First-principles data

C on Si's site near the interface of SiO2 on 4H-SiC(1-100), 1.1 Å into the 4H-SiC from interface 1, at a site bonded to 3 C + 1 O by HSE06 (remark: one site in one model; shallow levels aren't counted; includes a wider rearrangement of the stack; its rebonding leaves an atom further out short of a bond) → thermodynamically stable charge state with EF at the 4H-SiC valence band maximum 2 e, stable charge state at the CBM of 4H-SiC 0.00 e